hybrid DFT (HSE06) run on In2Ga2AsP3 [R3m] finished: energy relative to the composition-weighted average of InGaP2 and InGaAs2 in their R-3m forms = 1.422 meV atom⁻¹